Calculated properties

Sn on Bi's site in rhombohedral Bi2Se3 [R-3m] was studied in DD-RSH-CAM (remark: a further charge may be stable; this method missed its lab check), where its most positive stable charge equals 1 e and its lowest stable charge state equals -1 e. The band of the O-H stretch of OH bonded to Si (one mode per cell) at the reacting site before the step O-SiMe3* + MgCp2 → O-Mg(C5H5)* + Si(C5H5)Me3 (earlier: SiMe3(NMe2) binds at O-H and loses NMe2 as HNMe2) on (101)-oriented alpha-cristobalite SiO2 with 4.9 Q3 Si-OH surface sites per nm² (lateral cell size 1.6 nm²) was studied in PBEsol, where its bond length averaged over the stretching bonds equals 0.975 angstrom. Within PBEsol, interfacial Cu in the Ir(111)/bcc-Ta(110) coincidence-lattice supercell (1 solute per 0.77 nm², 6:5 surface unit cell match, twist angle 19.5°, Ta strain 0.8% and -1.3%) (remark: the same calculation in r2SCAN missed its lab check; an idealized interface, with no sites tried inside the Ta; the conductor would break within itself first) is found to have a change in Griffith work of interfacial separation per solute atom (Rice-Wang, negative if embrittling), solute on the iridium fracture surface of -0.22 eV. Within HSE06 on r²SCAN geometries, the F-43m InSb host with germanium incorporated at 6.25% of the indium lattice positions (9.0×10²⁰ cm⁻³) (periodic doping, neutral charge state, lattice vectors held at pristine r2SCAN+rVV10 values, SOC off) (remark: not checked against measurements; its carriers are neither clearly free nor bound; the conduction band edge is ill-defined) is found to have a majority-spin energy shift due to doping of the lowest-lying state of the split conduction band bottom of -0.391 eV, a majority-spin spectral weight of the lowest CBM sublevel of 83 %, a dopant-induced energy shift of the second-lowest level arising from conduction-band-edge splitting in the majority-spin channel of 0.994 eV and a majority-spin spectral weight of the second-lowest level of the split bottom of the conduction band of 14 %. Within ωB97X-D3(BJ), gaseous IrH(CH3O)Cl(CO)2 is found to have a permanent electric dipole moment (μ) of 3.01 D. Within r²SCAN on HSE06 geometries, Mg on Hf's site next to N on O's site in monoclinic HfO2 [P21/c] (charge 0, spin 1/2, on the O site with 3 Hf at a mean 2.08 Å, about C1 symmetry, nucleus: Hf with 7 O at 2.05 to 2.25 Å, 3.02 Å from the atom with the most spin) is found to have a net unpaired spin inside the atomic Voronoi polyhedron of 0.007 electrons. An O atom (bonded to 3 In; 2.99 Å from the defect) at interstitial H (charge +1; as a hydroxyl; nearest metals Ga at 2.4 Å, Ga at 2.5 Å, Zn at 2.9 Å, In at 3.1 Å and Ga at 3.2 Å) in amorphous phase of In-Ga-Zn-O with 1:2:1 cation stoichiometry was studied in HSE06 on r²SCAN geometries (remark: such values missed their lab check; a learned potential made the glass; the sign means little, as η is near 1), where its oxygen-17 quadrupolar coupling C_Q equals -4.50 MHz. One impact of a neutral 25 eV F atom on self-supported h-BN sheet one atomic layer thick (0° (normal) incidence, 0.71 Å from B and 0.73 Å from N, both at zero depth, 0 K, depth below the topmost host atom, negative for positions above it) was studied in r²SCAN molecular dynamics (remark: one trajectory, not a mean), where its projectile kinetic energy Ek at time 0.6 fs equals 25.46 eV, its projectile kinetic energy Ek at time 4.5 fs equals 25.75 eV, its projectile kinetic energy Ek at time 8.4 fs equals 25.58 eV, its projectile kinetic energy Ek at time 12.4 fs equals 19.17 eV, its projectile kinetic energy Ek at time 15.1 fs equals 9.06 eV and its projectile kinetic energy Ek at time 20.8 fs equals 1.07 eV. Interstitial Pt in zinc-blende GaAs [F-43m] (net spin 1 μB at charge +1 and 0 μB at charge 0) was studied in DD-r²SCAN + one-dimensional multiphonon theory with HSE06 coupling (remark: from an extrapolated curve; near or past the s-wave limit, so it only shows fast capture; such values missed their lab check badly, and real capture can be far faster), where its direct non-radiative multiphonon capture cross-section for holes at 300 K, defect initially in charge state 0 equals 1.4e-13 cm². a single Pb adatom on Si(111), with one H on each top Si atom was studied in rev-vdW-DF2 (remark: the same calculation in r2SCAN+rVV10 missed its lab check on metal adatoms; it has partly or wholly broken a bond of the surface), where its Ead, free-atom reference (negative for exothermic adsorption) equals -1.387 eV. N on O's site with added H near the interface of amorphous Al2O3 on amorphous InGaZnO4 (2.7 Å into the amorphous InGaZnO4 from interface 2) was studied in HISS (remark: one site in one model; a metastable level in HSE06; the passivant doesn't stay bonded at the defect; includes a wider rearrangement of the stack; an unsure charge correction; its depth differs with its charge; the same calculation in HSE06 missed its lab check), where its +4/+3 trap level above the valence band edge of amorphous InGaZnO4 equals 2.09 eV. an unsupported 6-cation-layer Hf0.5Zr0.5O2 (001) slab cleaved from the monoclinic P21/c phase (layer-ordered Hf/Zr, (2×1) surface cell, no adsorbates, 2 Gd on Hf sites with 1 O vacancy per 53 Å² cell, dopants one cation layer below the surface on the face with the lower pre-doping vacuum level) was studied in PBEsol on r²SCAN+rVV10 geometries (remark: the same calculation in r2SCAN+rVV10 missed its lab check; includes a lasting rearrangement of the host), where its ΔE_seg with respect to the film centre (negative favours segregation) equals 0.012 eV per Gd. Within r²SCAN molecular dynamics, one impact of a neutral 15 eV Ar atom on unterminated amorphous Al2O3 (normal incidence, impact parameters 0.79 Å to O (0.6 Å deep) and 0.88 Å to Al (1.2 Å deep), slab at 0 K, depth measured from the topmost host atom, positive inward) (remark: the total energy wasn't well conserved; one trajectory, not a mean; a learned potential made the glass) is found to have an E_kin of the slab at 1.3 fs of 0.00 eV, an E_kin of the slab at 8.9 fs of 0.00 eV, an E_kin of the slab at 16.7 fs of 0.08 eV, an E_kin of the slab at 25.4 fs of 2.16 eV, an E_kin of the slab at 34.2 fs of 3.93 eV and an E_kin of the slab at 46.5 fs of 7.88 eV. Within PBEsol ΔSCF on r²SCAN+rVV10 geometries, a C atom (in C2H6N; bonded to 3 H and N; one of 2 alike) of the adsorbed product of the step Ti(NMe2)4 → Ti(NMe2)3* + NMe2* on clean Ge(100)-p(2×2) with buckled dimers (adsorbate coverage of 0.78 per nm²) (remark: its lab check passed, but had no case like this; the product may have lower forms) is found to have a C 1s core-level binding energy (CLBE, from the surface's pre-adsorption vacuum level, aligned to one measured peak) of 289.90 eV. Within LAK on r²SCAN geometries, a Ga atom (with a share of the trapped electrons; neighbours O at 1.85, 1.90 and 1.96 Å; nearest metal In at 2.70 Å; 1.51 Å from the defect) at an O vacancy (charge 0; the missing O was bonded to 1 In and 2 Ga; nearest metals Ga at 1.5 Å, In at 1.9 Å, Ga at 2.4 Å, In at 3.2 Å and Ga at 3.6 Å) in amorphous InGaO_x (In/Ga = 1/2) (remark: such values missed their lab check; a learned potential made the glass; the sign means little, as η is near 1) is found to have a ⁷¹Ga C_Q of 16.1 MHz and an EFG asymmetry parameter η of 0.96. one adsorbed Hf atom on an Ag(111) substrate was studied in r²SCAN+rVV10 (remark: this method missed its lab check on metal adatoms; functionals disagree on its spin), where its Ead, free-atom reference (negative for exothermic adsorption) equals -3.046 eV. An Y vacancy next to N at the O position in cubic Y2O3 [Ia-3, no. 206] (charge state -3, C1 symmetry) was studied in HSE06 at r²SCAN's lattice, where its average N–Y bond length over 2 bonds to the defect N equals 2.225 angstrom. Within harmonic transition-state theory on optB88-vdW//rev-vdW-DF2, the reaction SiH2I2* → SiH2I* + I* on Si-terminated CoSi2(111) precovered with 1.3 iPr-amd per nm² (1.49 nm² cell, iPr-amd: N,N'-diisopropylacetamidinate) (remark: the same calculation in rev-vdW-DF2 missed its lab check on clean surfaces' barriers) is found to have a log10 k_fwd (s⁻¹) at 200 °C of 7.1, a log10 k_fwd (s⁻¹) at 300 °C of 7.9, a log10 k_fwd (s⁻¹) at 400 °C of 8.5, a common logarithm of the rate constant of the back reaction in s⁻¹ per site, at 300 °C and unit coverages of -1.6 and a log10(sr) at 300 °C, with sr the reactive sticking coefficient without blocking by the layer of -3.0. The removal of one surface atom as AlF3(g) on OH/H-terminated AlN(10-10) (OH on every top Al, H on every top N) with 8.6 HF nm⁻² adsorbed (lateral cell area of 0.93 nm²) was studied in RPBE//r²SCAN+rVV10 (remark: not checked against measurements; a rebuilt layer, which a real surface needn't reach; an upper bound; the starting surface has a lower form), where its removal energy at the easiest site found, with any ligands taken from the surface equals 2.33 eV. A Zn atom (bonded to 4 O at 1.90 to 2.04 Å) in amorphous In-Ga-Zn oxide (In:Ga:Zn = 1:3:6) (defect-free, quenched sample 5) was studied in r²SCAN with semicore states (remark: such values missed their lab check; a learned potential made the glass), where its ⁶⁷Zn quadrupole coupling constant (C_Q) equals -19.0 MHz. polar orthorhombic (Pca21) Hf0.5Zr0.5O2 with Ba on 3.12% of the cation sites and compensating vacancies on 1.56% of the O sites ((111) film with εxx = εyy = 0% in the film plane, one Zr16Hf15BaO63 SQS supercell, homogeneous reversal, former spacer layers carrying the polarization afterwards and former polar layers acting as spacers) was studied in HSE06 on r²SCAN+rVV10 geometries (remark: not checked against measurements), where its activation barrier for ferroelectric switching equals 61.1 meV per formula unit. An O atom (bonded to 2 In and 2 Zn; 2.82 Å from the defect) at an O vacancy (charge 0; the missing O was bonded to 3 In and 1 Zn; nearest metals In at 2.1 Å, Zn at 2.1 Å, In at 2.1 Å, In at 2.4 Å and In at 3.8 Å) in amorphous In-Zn oxide (In:Zn = 5:1) was studied in HSE06 on r²SCAN geometries (remark: such values missed their lab check; a learned potential made the glass; it may ionize in a larger cell), where its oxygen-17 quadrupolar coupling C_Q equals 3.86 MHz. Within HSE06 ΔSCF on r²SCAN+rVV10 geometries, a surface O atom (bonded to 3 Zr, and to Ti of the adsorbate; 0.9 Å below the adsorbate-free surface's top heavy atom) beside intact adsorbed Ti(NMe2)4 on hydroxyl-covered monoclinic ZrO2(-111) with a bridging OH density of 4.5 × 10¹⁴ cm⁻² (adsorbate coverage of 0.75 per nm²) (remark: its lab check passed, but had no case like this; a bond of the surface opens) is found to have an O 1s core-level binding energy (CLBE, from the surface's pre-adsorption vacuum level, aligned to one measured peak) of 534.18 eV and a binding energy offset of the oxygen 1s photoemission peak from the substrate's own peak of -0.46 eV. The reaction TiCl4 → TiCl3* + Cl* (dissociative adsorption) on anatase TiO2(101), bare (periodic cell with a 1.16 nm² cross section) was studied in RPBE//r²SCAN+rVV10 (remark: not checked against measurements), where its reactant Ead (negative for exothermic adsorption) equals 0.56 eV and its E_rxn of the product vs. separated reactants equals 0.12 eV.